Compound, Space group, Functional, E_form [eV atom⁻¹]
HfWN2, C2/m, PBEsol, -1.0